Simulation summary

When V_Si near the SiO2/Si(111) interface (4.9 Å into the Si from interface 1, Si coordination 4) is calculated with DFT (r2SCAN) (remark: one site in one model; one charge is only metastable; a nearby site is lower; a lower state of another sort isn't counted; the same calculation in HSE06 missed its lab check), the transition level above valence band of Si (+1/0) is -0.14 eV.
When Pt_n (n = 5) on bare rutile-phase TiO2(110) (unreacted with the surface) is calculated with DFT-PBEsol (remark: the same calculation in r2SCAN+rVV10 missed its lab check; depends on the slab's thickness), the energy of the heaped or upright form less the flat-lying form is -0.71 eV.
We ran rev-vdW-DF2 on r2SCAN+rVV10 geometries on one CO molecule in amorphous GeSe2 (at one cell's bottleneck, centred 2.44 Å from the nearest atom of the undisturbed glass, closest contact C to Se 2.56 Å) (remark: not checked against measurements; a learned potential made the glass; a lower path may be missing; counted from a lower form of the glass) and found that its barrier to diffusion (highest point of the easiest path through the glass, relative to the lowest site) is 1.02 eV.
When a C atom (bonded to 3 H and Si; one of 3 alike) of intact adsorbed SiMe3(NMe2) on bare Cu(100) surface (coverage = 0.99/nm2) is calculated with r2SCAN ΔSCF on r2SCAN+rVV10 geometries (remark: its lab check passed, but had no case like this; the hole is probably overscreened in this small cell), the core-level C 1s binding energy (from the Fermi level, calibrated to one measured line) is 284.44 eV.
When an O atom (bonded to 3 In at 2.04 to 2.20 Å) in amorphous In-Zn oxide (In:Zn = 5:1) (defect-free, quenched sample 5) is calculated with DFT (r2SCAN) (remark: such values missed their lab check; a learned potential made the glass), the quadrupole coupling C_Q of ¹⁷O is 2.93 MHz and the field-gradient asymmetry η is 0.81.
When La on Zr's site next to interstitial H in ZrSiO4 [I41/amd] (in its lowest form at each charge) is calculated with hybrid DFT (HSE06) (remark: the pair may not be bound; not checked against measurements), the transition level above the valence band top at a hydrostatic volume change of -1.5% (0/-2) is 5.014 eV, the transition level above the valence band top at a hydrostatic volume change of +1.5% (0/-2) is 4.981 eV, the transition level above the valence band top at -2% biaxial strain in the (001) plane (0/-2) is 4.951 eV, the transition level above the valence band top at +2% biaxial strain in the (001) plane (0/-2) is 5.020 eV, the transition level above the valence band top at -1% strain under uniaxial stress along [100] in the most favourable orientation (0/-2) is 4.998 eV and the transition level above the valence band top at +1% strain under uniaxial stress along [100] in the most favourable orientation (0/-2) is 5.018 eV.
We ran optB88-vdW//rev-vdW-DF2 on the reaction Ru(tmm)(CO)3* → Ru(tmm)(CO)2* + CO* on Al-terminated RuAl(100) precovered with 6.2 CH3 per nm² (1.61 nm² cell, tmm: trimethylenemethane) (remark: the same calculation in rev-vdW-DF2 missed its lab check on clean surfaces' barriers; DFT didn't follow the whole path) and found that its activation barrier from the adsorbed reactant is 1.54 eV, its energy of the transition state relative to the gas-phase reactant is 0.71 eV and its energy of the transition state less that on the clean surface, both relative to the gas is 1.96 eV.
We ran HSE06-D3(BJ)//r2SCAN+rVV10 on the etch step (*Si)2(*SiH)Ge(OH) + H2O(g) + H2O(g) → (*Si)2Ge(OH)2 + *SiH2 + H2O(g) (H2O breaking the Ge-Si dimer bond, with a second H2O as the proton's relay) on dimerized Si0.5Ge0.5(100)-(2×1) with all dimer atoms singly capped by hydrogen (Ge site, starting coordination 1 O (1.81 Å) + 3 Si (2.40, 2.41, 2.46 Å), rupture of the 2.46 Å bond, lateral cell area 1.22 nm²) (remark: r2SCAN+rVV10 missed its lab check on barriers; a lower path may exist; one random arrangement of the alloy; the saddle may be that of another motion) and found that its activation barrier (from the adsorbed state) is 1.57 eV, its transition-state energy (relative to the separated reactants) is 0.67 eV and its reverse barrier (from the adsorbed products) is 1.20 eV.
We ran HSE06 on r2SCAN geometries on an H atom (of a hydroxyl; nearest O at 0.976 and 1.85 Å; its O has Zn at 1.96 Å (which has 4 O), Zn at 2.00 Å (4 O), Zn at 2.21 Å (5 O)) at interstitial H (charge -1; as a hydroxyl; nearest metals Zn at 2.3 Å, Zn at 2.5 Å, Zn at 2.5 Å, Zn at 2.5 Å and In at 2.8 Å) in In-Zn-O in the amorphous phase (In:Zn at. ratio 1:5) (remark: such values missed their lab check, which had only other elements; a learned potential made the glass; it may ionize in a larger cell; metals trap two of the electrons, and in HSE06 such forms are almost never as stable as charge +1; includes a lasting rearrangement of the glass) and found that its quadrupole coupling C_Q of ²H is 0.259 MHz and its field-gradient asymmetry η is 0.06.
When interstitial O in amorphous In-Ga-Zn oxide (In:Ga:Zn = 5:1:6) (at a site where it rests at charge 0 as a peroxide ion, with O bonded to In at 2.17 Å, Zn at 2.21 Å, In at 2.55 Å, and O bonded to In at 2.13 Å, In at 2.38 Å, In at 2.41 Å) is calculated with hybrid DFT (HSE06) (remark: a learned potential made the glass; not checked against measurements, and a related check on crystals missed; a single hole may be bound too weakly; one site in one model; a lower form of another sort isn't counted), the transition level below conduction band (-1/-2) is 1.41 eV and the transition level above valence band (-1/-2) is 0.67 eV.
We ran r2SCAN with HSE06 band edges on Ta incorporated on the Ga sublattice (Ta_Ga) in luzonite AlGa3As4 [P-43m] (chemically ordered alloy) and found that its zero phonon line (electron capture at charge +1) is 0.95 eV, its relaxation energy (electron capture at charge +1) is 0.10 eV and its emission width at 300 K (electron capture at charge +1) is 0.17 eV.
We ran hybrid DFT (HSE06) on an O vacancy near the interface of ZrO2/SiO2 on Si(001) (0.1 Å into the amorphous SiO2 from interface 3, the second interface of SiO2 with ZrO2, at a site bonded to 3 Zr) (remark: one site in one model; this method missed its lab check) and found that its transition level above valence band of Si (+1/0) is 0.43 eV, its transition level below conduction band of Si (+1/0) is 0.70 eV, its transition level above valence band of amorphous ZrO2 (+1/0) is 3.73 eV, its transition level below conduction band of amorphous ZrO2 (+1/0) is 1.34 eV, its transition level above valence band of amorphous SiO2 (+1/0) is 4.28 eV and its transition level below conduction band of amorphous SiO2 (+1/0) is 3.20 eV.